compound; symmetry; system; method; remark; result; experiment
Ge10SSeTe8; C2/m; -; PET-OMat-S (machine-learned potential); -; cell volume per atom 26 Å³ per atom; -
Ti3Rh6Fe2Ni; #12; -; r²SCAN; -; magnetic moment per atom 0.7 μ_B/atom; -
Ta2GaSe2; R-3m; -1.5% biaxial strain in the (0001) plane; OFR2; -; calculated E_gap 0.0 eV; -
Ba3V2O3S4; #173; -; HSE06; -; enthalpy of formation -2.4 eV/atom; -
C8H7BrO2; #2; at 8 GPa; r2SCAN+D3(BJ); -; lowest zone-center optical phonon frequency (negative if imaginary) 76.02 1/cm; -
In2Al4AsPSb4; #8; -; r²SCAN; doubtful: the gap is so narrow that the bands may be crossed or inverted; calculated direct band gap 0.143 eV; -
BaCdO2; #152; -; DD-RSH-CAM; -; calculated E_gap 4.0 eV; -
RbCrS2; C2/c; -; HSE06; doubtful: it relaxed to a cell whose proportions differ from the given one's by over 8%; calculated E_gap 2.2 eV; -
Pb2Pt2SSe3; #99; -; PBEsol; -; N(E) within ~0.2 eV of EF 0.395 states/eV per atom; -
NaCl-type tin selenide; -; -; r2SCAN+rVV10; -; θD from the mean sound velocity 256.3 K; SnSe (orthorhombic distorted rock salt, Pnma): Debye temperature 188 K (300 K)
C4H6N2Te2Ge; #59; at 2 GPa; CAM-B3LYP+SOC; -; calculated E_gap 5.7 eV; -
NbMnPd6; #123; -; PBEsol; -; "S-wave velocity of the polycrystalline material 2.881 km s⁻¹; θD from the mean sound velocity 391.4 K"; -